Simulation summary

| Compound | Case | Theory | Remark | Result |
|---|---|---|---|---|
| dissociation of adsorbed O2 into 2 adsorbed O on Rh(111) precovered with 1.3 hexafluoroacetylacetonate per nm² | 1.57 nm² cell, hfac: hexafluoroacetylacetonate | RPBE//rev-vdW-DF2 | - | Ea from the adsorbed reactant 0.11 eV; Ea,rev (from separately adsorbed products) 2.54 eV |
| HCOOH* dissociation to CHOH* + O* on PF3/Mo(110) with 3.6 PF3 species/nm² | surface cell area 1.12 nm² | r²SCAN+rVV10//rev-vdW-DF2 | the same calculation in rev-vdW-DF2 missed its lab check on clean surfaces' barriers | Ea from the adsorbed reactant 0.42 eV; Ea,rev (from separately adsorbed products) 1.56 eV; change in apparent activation energy relative to the clean surface, both measured from the gas phase -0.13 eV |